Calculated properties

DFT (r2SCAN) run on Au2Ca in I4/mmm, non-spin-polarized finished: density = 11.24 g/cm³, cohesive energy = 3.68 eV/atom, states at Fermi level = 0.35 per eV per atom
DFT (r2SCAN) run on Mn4FePt5 in Pmmm finished: density = 14.24 g/cm³, energy above competing phases = 21 meV/atom, cohesive energy = 5.25 eV/atom, states at Fermi level = 0.26 per eV per atom
DFT (r2SCAN) run on LiMoTeS in F-43m finished: density = 5.85 g/cm³, energy above competing phases = 77 meV/atom, cohesive energy = 3.93 eV/atom
DFT (r2SCAN) run on TaOs2B6 in Cmcm, no spin finished: density = 12.38 g/cm³, cohesive energy = 7.19 eV/atom, states at Fermi level = 0.22 per eV per atom
DFT (r2SCAN) run on FeNaS2 in Pbca finished: density = 2.66 g/cm³, energy above competing phases = -4 meV/atom, cohesive energy = 3.82 eV/atom
r2SCAN+rVV10 run on Rb2LiRhBr6 in Fm-3m finished: density = 4.51 g/cm³, energy above competing phases = 46 meV/atom, cohesive energy = 3.15 eV/atom
DFT (r2SCAN) run on PtRhSi2Y in P4/nmm finished: density = 8.79 g/cm³, energy above competing phases = -12 meV/atom, cohesive energy = 6.12 eV/atom, states at Fermi level = 0.30 per eV per atom
r2SCAN+rVV10 run on Ni3PTi in P4/nmm finished: density = 7.33 g/cm³, energy above competing phases = 65 meV/atom, cohesive energy = 5.29 eV/atom, states at Fermi level = 0.84 per eV per atom
r2SCAN+rVV10 run on CFO3Rb3 in R-3c finished: density = 3.83 g/cm³, energy above competing phases = 5 meV/atom, cohesive energy = 4.63 eV/atom
DFT (r2SCAN) run on MoCo2ZnAl4 in I4/mmm finished: density = 6.19 g/cm³, cohesive energy = 4.26 eV/atom, states at Fermi level = 0.05 per eV per atom
r2SCAN+U run on Co2AsO3(AsO4) in P1 finished: density = 4.35 g/cm³
r2SCAN+rVV10 run on BaLiP in P-6m2 finished: density = 3.87 g/cm³, energy above competing phases = 38 meV/atom, cohesive energy = 3.54 eV/atom
DFT (PBE) run on B3Re2 in R-3m finished: density = 13.79 g/cm³, energy above competing phases = 135 meV/atom, cohesive energy = 7.15 eV/atom, states at Fermi level = 0.38 per eV per atom
DFT (r2SCAN) run on O6Pa2Sr in P3112 finished: density = 8.76 g/cm³, energy above competing phases = 7 meV/atom, cohesive energy = 7.35 eV/atom
LAK run on BaMg2P2 in I4/mmm finished: density = 3.39 g/cm³, energy above competing phases = 36 meV/atom
DFT (r2SCAN) run on LaTiBO5 in P31 finished: density = 4.79 g/cm³, energy above competing phases = 58 meV/atom, cohesive energy = 6.91 eV/atom
DFT (r2SCAN) run on AgCoF6Tl2 in Fm-3m finished: density = 7.56 g/cm³, energy above competing phases = -24 meV/atom, cohesive energy = 3.65 eV/atom
DFT (r2SCAN) run on LiSrSF in P4/nmm finished: density = 3.45 g/cm³, energy above competing phases = 41 meV/atom, cohesive energy = 4.58 eV/atom
DFT (r2SCAN) run on half-Heusler IrSnTa finished: density = 13.75 g/cm³, energy above competing phases = -182 meV/atom, cohesive energy = 6.73 eV/atom
DFT (r2SCAN) run on IrMgZn2 in Fm-3m finished: density = 10.00 g/cm³, cohesive energy = 3.25 eV/atom, states at Fermi level = 0.36 per eV per atom
r2SCAN+U run on mcconnellite (CrCuO2) finished: density = 5.62 g/cm³, energy above competing phases = -54 meV/atom
r2SCAN+U run on LaMnO6Os in P312 finished: density = 6.82 g/cm³, energy above competing phases = -17 meV/atom
DFT (PBE) run on Cl5Re3S2 in R3, non-spin-polarized finished: density = 4.15 g/cm³, cohesive energy = 4.35 eV/atom
r2SCAN+rVV10 run on CuGd2KSe4 in Cmcm finished: density = 5.92 g/cm³, energy above competing phases = -18 meV/atom, cohesive energy = 4.80 eV/atom